Pd13Te3 (Fd-3m), neutral palladium vacancy defect, 8a position, fractional coordinates 0.12, 0.12, 0.12, palladium-rich environment by r²SCAN => unrelaxed E_form 0.35 eV, net magnetic moment change Δμ 0.0 μB
C14H20Br3IN2 (C2/c), neutral bromine vacancy defect, 8f site at (0.19, 0.43, 0.39), Br-rich conditions by r²SCAN+rVV10 => unrelaxed E_form 1.55 eV, net magnetic moment change Δμ 1 μB
ScZn12 (I4/mmm), neutral scandium vacancy defect, Sc-rich limit by r²SCAN => unrelaxed E_form 3.17 eV, net magnetic moment change Δμ 0.0 μB
La2Cu2O5 (C2/c), neutral O vacancy, site 8f at 0.17 0.28 0.96, O-rich by r²SCAN => unrelaxed E_form 3.28 eV, net magnetic moment change Δμ 0.0 μB
In3GaSb4 (P-43m), neutral antimony vacancy defect, Sb-rich limit by r²SCAN+rVV10 => unrelaxed E_form 3.13 eV
RhPdZnAl (P4mm), neutral rhodium vacancy defect, Rh-rich limit by r²SCAN => unrelaxed E_form 2.18 eV, net magnetic moment change Δμ 0.0 μB
SrPdP (P6_3/mmc), neutral palladium vacancy defect, Pd-rich limit by r²SCAN => unrelaxed E_form 1.52 eV, net magnetic moment change Δμ 0.0 μB
Sb2Se3 (C2/m), neutral selenium vacancy defect, Wyckoff position 4i (0.28, 0, 0.35), Se-rich limit by r²SCAN+rVV10 => unrelaxed E_form 1.68 eV, net magnetic moment change Δμ 0.0 μB